RbLi2Bi (space group Pmmn) by SevenNet-0 (machine-learned potential) -> shear modulus (Hill average) 9.77 GPa, Young's modulus (Hill average) 24.40 GPa, highest zone-centre vibration of the computed cell 351.4 cm⁻¹, Poisson's ratio (Hill average) 0.249, longitudinal speed of sound in a polycrystal 2.655 km/s, transverse speed of sound in a polycrystal 1.534 km/s
Nb3Mo2Co (space group P4/mmm) by PET-OMat-S (machine-learned potential) -> shear modulus (Hill average) 59.14 GPa, Young's modulus (Hill average) 161.5 GPa, elastic constant C11 312.3 GPa, elastic constant C12 149.9 GPa, elastic constant C13 134.8 GPa, elastic constant C33 331.8 GPa